cubic Ge [No. 227], B_Ge at the 90° Shockley partial, Burgers vector 1/6⟨112⟩, line along ⟨110⟩, glide plane (111), core structure: glide set, with the single-period reconstruction, one defect per 16.1 Å of line by r²SCAN → d_min(B–X) in bulk, X = any neighboring atom, charge state -1 2.15 Å, Löwdin atomic charge on B in the bulk (q = -1) -0.58 e